clean (100) surface of TiN, reaction [C2H5S]* + Ru(tmm)(CO)3 → [C2H5S]Ru(tmm)(CO)2* + CO (Ru(tmm)(CO)3 = tricarbonyl(trimethylenemethane)ruthenium) at a full inhibitor layer of diethyl sulfide (bound by Et2S → C2H5S* + C2H5*; 2.2 per nm²), less one molecule per cell,, 1.78 nm² cell by optB88-vdW//r2SCAN+rVV10 (remark: not checked against measurements; a spectator ligand has slipped on or left its metal; an unconfirmed saddle; the top may be a constrained point on the way into the layer) => transition-state energy (relative to the separated reactants) 0.39 eV, activation barrier (from the adsorbed state) 1.55 eV
bare (0001) face of ruthenium, reaction Si(NCO)4 → Si(NCO)3* + NCO*, 1.01 nm² cell, gas at 10 Pa by transition-state theory on rev-vdW-DF2//r2SCAN+rVV10 (remark: this method missed its lab check on sticking probabilities; a lower path may exist; the product can fall back, so it assumes a further step that takes 1 s) => log10 of the net rate per site in s⁻¹, ignoring competing reactions (150 °C) -1.7, log10 of the net rate per site in s⁻¹, ignoring competing reactions (250 °C) -1.0, log10 of the net rate per site in s⁻¹, ignoring competing reactions (350 °C) -0.7, log10 of the net rate per site in s⁻¹, ignoring competing reactions (450 °C) -2.2